DFT results

zinc telluride (ZnTe) (space group #216), Lomer dislocation, slip vector 1/2⟨110⟩ on (001), dislocation line ∥ ⟨110⟩, minimum-energy core of those found, 21 Å between the two cores of the dipole by r²SCAN (remark: not checked against measurements; the crystal between the cell's cores is strongly sheared) => shortest Zn–Te bond at the Te dislocation core 2.52 Å, length of the most extended zinc–tellurium bond at the tellurium core 2.92 Å, Te-Te bond length at the Te core 2.90 Å